When Dy2Ni12As7 in P-6 is calculated with r2SCAN, the number of 4p electrons per arsenic atom in filled states is 3.8 and the DOS-weighted average of E − EF over occupied As 4p states is -5.04 eV.

We ran r2SCAN on Ce2EuS2F4 in I4/mmm and found that its number of 5d electrons per cerium atom in filled states is 1.2, its DOS-weighted average of E − EF over occupied Ce 5d states is -4.86 eV, its number of 4f electrons per cerium atom in filled states is 1.2, its DOS-weighted average of E − EF over occupied Ce 4f states is -1.01 eV, its number of 5d electrons per europium atom in filled states is 0.7 and its DOS-weighted average of E − EF over occupied Eu 5d states is -7.92 eV.

When CaCu6Sb2 in P4/mmm is calculated with r2SCAN, the number of 3d electrons per copper atom in filled states is 9.8, the DOS-weighted average of E − EF over occupied Cu 3d states is -3.04 eV, the number of 5s electrons per antimony atom in filled states is 1.8, the DOS-weighted average of E − EF over occupied Sb 5s states is -9.72 eV, the number of 5p electrons per antimony atom in filled states is 4.2 and the DOS-weighted average of E − EF over occupied Sb 5p states is -3.31 eV.

When KPuSnF6 in P3 is calculated with r2SCAN+U, the number of 3p electrons per potassium atom in filled states is 6.0, the occupied K 3p band center relative to the valence band maximum is -13.44 eV, the number of 6d electrons per plutonium atom in filled states is 0.9, the occupied Pu 6d band center relative to the valence band maximum is -6.25 eV, the number of 5f electrons per plutonium atom in filled states is 5.1 and the occupied Pu 5f band center relative to the valence band maximum is -0.95 eV.